{"formula": "am-HfO2 with a surface F concentration of 6.7 at./nm²", "case": "surface Hf atom (bonded to 3 O and 3 F, and to S of the adsorbate; 2.7 Å below the adsorbate-free surface's top heavy atom) beside intact adsorbed EtSH, coverage = 0.84/nm2", "xc": "r2SCAN+rVV10", "remark": "one small patch, and a learned potential made the glass; the surface is metastable, as it has a lower form", "shortest bond length Hf-O [Å]": 1.97, "longest bond length Hf-O [Å]": 2.04, "shortest bond length Hf-F [Å]": 2.21, "longest bond length Hf-F [Å]": 2.28, "bond length Hf-S (to the adsorbate) [Å]": 2.78}